Calculated properties

Crystal; Symmetry; Functional; V/N [Å³ per atom]
RhNb3Se6; P6322; r²SCAN; 19.9
HfRu4Ga3; Pmmm; r²SCAN; 14.3
Sr2CuPuS5; Cmc21; r²SCAN; 23.5
CaBi2NiO6; P21/c; r2SCAN+U; 13.0
Mg3FeO4; C2/m; r2SCAN+U; 9.6
HfVAu4; P4/mmm; r²SCAN; 17.6
C8H14CuO12; P21; r2SCAN+rVV10; 8.6
Ca2AgCoF8; Cmmm; r2SCAN+U; 14.5
KNaHgTe2; I-4m2; r2SCAN+rVV10; 32.6
Ti4Fe2As3; Amm2; r²SCAN; 14.6
AuSbTe4; C2/m; r2SCAN+rVV10; 30.7
CoRhIr; P3m1; r²SCAN; 13.1